Calculated properties

crystal & symmetry & method & volume [Å^3/atom] \\
\hline
Rb3TlNa2Li2Te4 & Fmm2 & r2SCAN meta-GGA & 34.2 \\